{"compound": "TiSnS₄", "space_group": "I4̄", "method": "mBEEF", "V/N [Å³/atom]": 28.6}
{"compound": "Mg₃ZnO₄", "space_group": "P6̄m2", "system": "at 3 GPa", "method": "r2SCAN meta-GGA", "ΔV/V [%]": -1.956}